Calculated properties

a-HfO$_{2}$/ML-WSe$_{2}$, Hf atom (bonded to 7 O at 1.78 to 2.57 Å; 1.8 Å from the defect's centre; 2.4 Å into the amorphous HfO2 from the interface) at an O dangling bond (backed by one Hf) (charge -1; 1.0 Å into the amorphous HfO2 from the interface) in a stack by PBEsol ΔSCF on HSE06+D3(BJ) geometries (remark: atoms' shifts narrowly missed their lab check; one small model of the interface; the frozen core made Hf's shifts 21% too large in test molecules) -> ΔE$_{B}$(Hf 4f) relative to the same atom in the defect-free system -1.18 eV, initial-state part of the defect-induced Hf 4f BE shift (same atom, with vs. without the defect) -1.22 eV, screening part of the defect-induced Hf 4f core-level shift (same atom, with vs. without the defect) 0.04 eV
bare NiSi(010), in the setting Pnma, whose b is the shortest axis, surface Si atom (bonded to 4 Ni and Si, and to Zr of the adsorbate; 0.2 Å above the adsorbate-free surface's top heavy atom) beside intact adsorbed Zr(NMe2)4, coverage 0.44 per nm² by RPBE ΔSCF on r2SCAN+rVV10 geometries (remark: its lab check passed, but had no case like this; the thin slab distorts; the surface is metastable, as it has a lower form; partly dissociated, with a bond stretched by over 18%) -> Si 2p3/2 BE (vs. E$_{F}$, one-point calibration to experiment) 98.78 eV, XPS chemical shift of Si 2p3/2 from the substrate component -0.89 eV
single B atom on a pristine freestanding 1H-MoS$_{2}$ monolayer by r2SCAN+rVV10 (remark: r2SCAN+rVV10 missed the one such barrier measured; the top may be in a higher spin state; only between two bound sites, not for getting free; the top is a crossing of two spin states, not a saddle) -> penetration barrier through the sheet from the landing site 0.77 eV
C$_{2}$H$_{5}$ adsorbed on the Ir(111) surface with 1.9 preadsorbed EtCp ligands per nm², cell cross-section 1.61 nm^2 by r2SCAN+rVV10//rev-vdW-DF2 (remark: the same calculation in rev-vdW-DF2 missed its lab check on clean surfaces; the clean surface's cell may differ in width) -> ΔΔE_ads vs. clean surface (positive = weaker binding) 0.07 eV